First-principles data

Compound & Symmetry & System & Method & Remark & Result \\
\hline
In$_3$AuSb$_2$Te$_2$ & P$\bar{4}$m2 & - & optB88-vdW & without LO-TO splitting & ω$_{max}$(Γ) 170 cm^-1 \\
sodium lithium fluoride NaLi$_2$F$_3$ & Immm & - & RPA@r²SCAN & - & enthalpy of formation -3.06 eV atom⁻¹ \\
ordered Zr$_{0.5}$Ti$_{0.5}$N & C2/m & - & SevenNet-0 (machine-learned potential) & - & max. Γ phonon freq. (computed cell) 542.2 cm^-1 \\
orthorhombic CuTe & - & (001) plane strained biaxially by +4.5% & HSE06+D3(BJ) & - & mean density of states in a window of roughly ±0.2 eV centred on E$_F$ 0.373 states/eV per atom; average v$_F$ 6.796 10⁵ m/s; average in-plane normal stress (+ tensile, − compressive) 4.158 GPa \\
copper oxide CuO & P4$_2$/mmc & - & LDA & - & mean density of states in a window of roughly ±0.2 eV centred on E$_F$ 0.565 states/eV per atom; average v$_F$ 2.930 10⁵ m/s \\
RhK$_2$O$_2$F & P$\bar{3}$m1 & - & PBEsol & without LO-TO splitting & ω$_{max}$(Γ) 503 cm^-1 \\
CuFr$_5$O$_2$Po & P4/mmm & +1.5% strain along the [110] axis, no transverse cell relaxation & PBEsol & - & min. optical phonon freq. at Γ (imag. as negative) 25.16 cm^-1 \\
titanium molybdenum antimonide TiMo$_5$Sb$_2$ & P$\bar{4}$m2 & - & PBEsol & - & min. optical phonon freq. at Γ (imag. as negative) 112.5 cm^-1; phonon-limited in-plane resistivity ρ$_{ab}$ at room temperature 18.44 μΩ cm; c-axis resistivity due to electron-phonon scattering at room temperature 23.74 μΩ cm; λ$_{ep}$ 0.449; electronic mean free path ℓ at room temperature 5.740 nm \\
indium gallium nitride In$_2$GaN$_3$ & P$\bar{3}$m1 & -0.75% [0001] uniaxial strain & r²SCAN & without LO-TO splitting & ω$_{max}$(Γ) 589 cm^-1 \\
BaRh2Mg3 & P6/mmm & - & HSE06 & without LO-TO splitting & ω$_{max}$(Γ) 332 cm^-1 \\
potassium sodium titanium telluride K$_2$Na$_2$TiTe$_4$ & C222 & (100) plane strained biaxially by -1% & LDA & - & calculated direct band gap 1.180 eV \\
BaLiOH & P4/nmm & - & r²SCAN+D4 & - & min. optical phonon freq. at Γ (imag. as negative) 79.81 cm^-1; mean high-frequency relative permittivity 3.941; directionally averaged long-wavelength refractive index 1.985; birefringence n$_∥$ − n$_⊥$ relative to the optic axis 0.010 \\
Cs4Si2As3P & Cm & - & r²SCAN+D4 & doubtful: it includes the strain energy of another functional's geometry & alloy formation enthalpy from the Ibam parent compounds Cs$_2$SiP$_2$ and Cs$_2$SiAs$_2$ 1.000 meV atom⁻¹ \\
Ti2Se & P4/nmm & - & r²SCAN & - & density 5.166 g/cc; mean NN distance 2.648 angstrom; lattice parameter along the a axis 3.451 angstrom; c-axis lattice parameter 9.430 angstrom; average Ti-site bond length (10 nearest neighbors) 2.842 angstrom \\
MgNi$_2$Al intermetallic & P4/mmm & - & HSE06 & - & enthalpy of formation -0.47 eV atom⁻¹ \\
MoPtNi$_2$ intermetallic & I$\bar{4}$m2 & - & HSE06 & - & calculated band-gap energy 0.00 eV \\
Cu2HgGeTe3Se & Cm & - & r²SCAN & - & V/N 27.3 Å^3/atom \\
Pd$_2$La$_2$PNO$_2$ & P4mm & - & PBEsol & - & mean density of states in a window of roughly ±0.2 eV centred on E$_F$ 0.291 states/eV per atom \\
ordered BaCaZn$_{0.5}$Cd$_{0.5}$S$_3$ & Amm2 & - & PBEsol & - & harmonic average of the effective mass of holes over crystal directions 0.567 m_e; max. Γ phonon freq. (computed cell) 312.5 cm^-1 \\
ordered Cs$_{0.5}$Rb$_{0.5}$PbBr$_3$ & Pmn2$_1$ & - & PBEsol & - & V/N 35.7 Å^3/atom \\
MgCN$_2$ & R$\bar{3}$m & (11$\bar{2}$0) plane strained biaxially by -1% & HSE06 & - & V/N 10.7 Å^3/atom \\
Sc6Al2CN & Fm-3m & -2.4% uniaxial strain along [111] & r²SCAN & - & intrinsic resistivity at 300 K 21.4 μΩ cm \\
CaBaPH & P6$_3$mc & - & mBJ & - & effective mass of electrons 1.37 m_e \\
BaBi2S4 & R-3m & on the lattice of SrBi2S4 & B3LYP & - & calculated direct band gap 2.046 eV \\